First-principles data

crystal, symmetry, method, K0 [GPa]
monoclinic ordered Mg0.75Zn0.25O, No. 8, r2SCAN, 130
tetragonal AgFe, No. 123, r2SCAN, 128